First-principles data

GeO, free-standing 2D crystal / HSE / E_vac − E_VBM: 6.24 eV